According to AM05, cubic La2TiMnO6 (space group Fm-3m) has a net magnetic moment of 0.10 μB per atom. At the PBEsol level, rhombohedral Mo6NiSe8 (space group R-3) shows a net magnetic moment of 0.02 μB per atom. According to PBE, tetragonal TaWCo6 (space group P4/mmm) (uniaxial [110] strain of -3.6%, laterally clamped) (remark: doubtful) has a net magnetic moment of 0.05 μB per atom. According to PBEsol, hexagonal gadolinium(III) chloride (uniaxial strain ε = +1% along [0001]) has a net magnetic moment of 1.75 μB per atom. As measured, unstrained GdCl3 (P63/m) has a saturation moment per atom of 1.75 μB.